Within DFT (LDA), wurtzite cadmium selenide (wurtzite starting geometry) is found to have a calculated minimum direct band gap of 0.630 eV. As measured, it has a band gap of 1.74 eV (α, 298 K).
Ge2 In2 O5 [P-3m1, no. 164] was studied in rev-vdW-DF2, where its calculated minimum direct band gap equals 0.430 eV.
CPb2O6 [C2] was studied in DFT-PBEsol (remark: doubtful: the gap is so narrow that the bands may be crossed or inverted), where its calculated minimum direct band gap equals 0.455 eV.
A sheet of HfNBr (+3% biaxial strain in its plane) was studied in DFT-PBE, where its calculated minimum direct band gap equals 1.892 eV.
ordered AlAs0.5Sb0.5 [Pmm2, no. 25] (fixed Ga2AsSb cell) was studied in DFT-PBEsol, where its calculated minimum direct band gap equals 0.876 eV.
Within DFT-PBE, inverse spinel magnesium orthostannate [Imma, no. 74] is found to have a calculated minimum direct band gap of 2.548 eV.
ordered Cd0.2Mg0.8S [R3m, no. 160] was studied in PW91, where its calculated minimum direct band gap equals 2.350 eV.
ordered In0.5Ga0.5As0.5P0.5 [Cm, no. 8] was studied in HSE06@PBE, where its calculated minimum direct band gap equals 0.842 eV.